Computed values

bare Si(100), with buckled dimers (p(2×2)), surface Si atom (bonded to 3 Si, and to N of the adsorbate; 0.3 Å below the adsorbate-free surface's top heavy atom) beside intact adsorbed SiH3(NMe2), coverage 0.85 per nm² | r2SCAN ΔSCF on r2SCAN+rVV10 geometries (remark: its lab check passed, but had no case like this; at best metastable, as a reacted form is lower) | Si 2p3/2 binding energy (referenced to the vacuum level of the adsorbate-free surface, calibrated to one measured line): 104.97 eV | ΔEB(Si 2p3/2) relative to the substrate line: 0.72 eV | Si 2p3/2 CLS in the initial-state approximation, relative to the substrate peak: 0.62 eV | final-state contribution to the Si 2p3/2 core-level shift relative to the substrate peak: 0.10 eV
F-terminated amorphous SiO2 (4.1 F nm⁻²), surface Si atom (bonded to 3 O, and to Cl of the adsorbate; 3.3 Å below the adsorbate-free surface's top heavy atom) beside reacted MoOCl4 (split into Cl3MoO (on O) and Cl (on Si)), coverage = 0.69/nm2 | PBEsol ΔSCF on r2SCAN+rVV10 geometries (remark: its lab check passed, but had no case like this; one small patch, and a learned potential made the glass; the surface is metastable, as it has a lower form; other products may be lower) | Si 2p3/2 binding energy (referenced to the vacuum level of the adsorbate-free surface, calibrated to one measured line): 109.12 eV | ΔEB(Si 2p3/2) relative to the substrate line: -0.13 eV
clean (010) face of orthorhombic NiSi (Pnma, shortest axis b), surface Si atom (bonded to 4 Ni and Si, and to C of the adsorbate; 0.2 Å above the adsorbate-free surface's top heavy atom; one of 2 alike) beside intact adsorbed C2H2, coverage = 0.89/nm2 | PBEsol ΔSCF on r2SCAN+rVV10 geometries (remark: its lab check passed, but had no case like this; the thin slab distorts; the surface is metastable, as it has a lower form) | silicon 2p3/2 electron binding energy below the Fermi level after calibration against a single experimental peak: 99.41 eV | ΔEB(Si 2p3/2) relative to the substrate line: -0.36 eV